We ran r2SCAN meta-GGA on Y2Pt4CuSi3 [#115] and found that its Si 3p orbital occupancy per atom is 3.0 and its band center ε_3p − EF of occupied Si states is -4.23 eV.
When Pd8Si [I4/mmm] is calculated with r2SCAN meta-GGA, the Pd 4d orbital occupancy per atom is 9.3, the band center ε_4d − EF of occupied Pd states is -2.72 eV, the Si 3p orbital occupancy per atom is 2.5 and the band center ε_3p − EF of occupied Si states is -4.56 eV.